* orthorhombic antiperovskite Ca$_3$SiO (space group Pnma, #62), (100) surface plane, Ca-terminated, with CaSiO beneath: r2SCAN (remark: The ionisation energy lies outside the usual range, so it may be wrong) surface energy per unit area 0.86 J m⁻²
* Zr$_2$Co$_{0.75}$Ir$_{0.25}$ (space group I4/mcm, #140), random solid solution: r2SCAN formation energy from the elements -0.31 eV atom⁻¹
* AlPS$_4$ (space group P-42c, #112), H interstitial, in the growth that favours it most: r2SCAN+rVV10 with HSE06 band edges (remark: further charges may be stable) defect formation enthalpy with the Fermi energy at midgap 1.93 eV
* ScAl7N8 (space group Cm), Al on N's site, site 4b at 0.03 0.26 0.18: DD-RSH-CAM (remark: further charges may be stable) (−1/0) charge transition level above the VBM 5.77 eV, (−1/0) charge transition level below the CBM 0.30 eV
* beta-ZrNBr, vanadium-for-Zr substitution: r2SCAN+rVV10 with HSE06 band edges no. of unpaired electrons for defect charge +1 0.00, no. of unpaired electrons for defect charge 0 1, no. of unpaired electrons for defect charge -1 2
* InCrF$_6$ (space group R-3, #148), (10-14) surface plane, F-terminated, with F and InCrF$_2$ beneath: r2SCAN+U surface energy per unit area 1.07 J m⁻²
* Mn$_7$Pd$_9$ (space group I4/mmm, #139), dilute solid solution of gallium: r2SCAN (remark: it replaces Mn; with a chemical potential of -0.88 eV for the replaced atom) E$_{sol}$ relative to the pure solute element -1.50 eV
* zinc-blende ZnO, Li-for-Zn substitution, in the growth that favours it most: r2SCAN with HSE06 band edges (remark: further charges may be stable) defect formation energy at the valence band maximum (q = +1) 2.27 eV, defect formation energy at the valence band maximum (q = 0) 1.94 eV, defect formation energy at the valence band maximum (q = -1) 2.06 eV
* K$_2$AgSbS$_4$ (space group Pnn2, #34), Ag vacancy defect, site 2a at 0 0 0.51, in the growth that favours it most: r2SCAN+rVV10 with HSE06 band edges (remark: further charges may be stable) defect formation enthalpy with the Fermi energy at midgap -0.08 eV
* Cd$_2$ZnTe$_3$ (space group Cc, #9), Zn vacancy defect: HSE06 (remark: further charges may be stable) (0/+2) charge transition level above the VBM 0.09 eV, (0/+2) charge transition level below the CBM 1.67 eV, (−2/0) charge transition level above the VBM 0.45 eV, (−2/0) charge transition level below the CBM 1.32 eV
* CaZn$_2$F$_6$ (space group P-31m, #162), (10-11) surface plane, F-terminated, with F and Zn beneath: r2SCAN outward shift δz of outer F atoms with respect to mid-slab -0.06 Å
* Hf$_3$BN$_2$ (space group Immm, #71), (001) surface plane, HfN-terminated, with HfB beneath: r2SCAN outward shift δz of outer N atoms with respect to mid-slab -0.14 Å, outward shift δz of outer Hf atoms with respect to mid-slab -0.09 Å
* BaAu$_2$Al (space group Pnma, #62), (001) surface plane, Au-terminated, with Al beneath: r2SCAN surface energy per unit area 0.67 J m⁻²
* wurtzite GaN (space group P63mc), In on Ga's site next to Sc on Ga's site: HSE06 complex binding energy (energy released on pairing) for (In$_{Ga}$-Sc$_{Ga}$) (q = 0) formed from In$_{Ga}$ (q = 0) + Sc$_{Ga}$ (q = 0) 0.00 eV
* TaMo$_2$Se$_6$ (space group C2/m, #12): r2SCAN+rVV10 energy of exfoliation 21.3 meV Å⁻², energy cost per atom of exfoliating a layer 71 meV atom⁻¹, exfoliation energy E$_{exf}$ referenced to a more stable stacking sequence 21.6 meV Å⁻², density of states D(E$_F$) of the free-standing layer 0.16 per eV per atom, work function of the layer 5.06 eV
* skutterudite Rh$_2$Ge$_3$Se$_3$, (01-12) surface plane, Se-terminated, with 2 Ge beneath, from the bulk band edges: r2SCAN ionization energy 4.82 eV
* Cu$_6$Zn$_3$As$_4$S$_{12}$ (space group R3, #146), Al-for-Zn substitution, in the growth that favours it most: r2SCAN with HSE06 band edges (remark: further charges may be stable) defect formation enthalpy with the Fermi energy at midgap 0.99 eV
* Zn$_2$TeSe (space group I-42d, #122), Zn vacancy defect: r2SCAN+rVV10 with HSE06 band edges (remark: further charges may be stable) no. of unpaired electrons for defect charge -1 1, no. of unpaired electrons for defect charge -2 0.00
* zincospiroffite (Zn$_2$Te$_3$O$_8$), (001) surface plane, O-terminated, with Te beneath, from the bulk band edges: HSE06 E$_{vac}$ − E$_{CBM}$ 1.92 eV
* defect chalcopyrite CdAl2Te4 (space group I-4), N on Te's site: r2SCAN+rVV10 with HSE06 band edges (remark: further charges may be stable) (−1/0) charge transition level above the VBM 0.52 eV, (−1/0) charge transition level below the CBM 2.05 eV
* monoclinic HfO2 (space group P21/c), Mg on Hf's site: PBE0 metastable (−1/0) charge transition level above the VBM 1.99 eV, metastable (−2/−1) charge transition level above the VBM 1.42 eV
* Ba2PdPtIn4 (space group Amm2), (100) surface, ending in half a plane of BaPd over In: r2SCAN surface energy per unit area 0.89 J m⁻²
* Np$_3$O$_8$F$_2$ (space group P-1, #2): HSE06 computed monolayer band gap 3.45 eV
* HfZrO$_4$ (space group Pc, #7), H interstitial adjacent to an Y-for-Hf substitution, an ordered alloy: r2SCAN (0/+1) charge transition level above the VBM -0.14 eV, (−2/0) charge transition level above the VBM 3.19 eV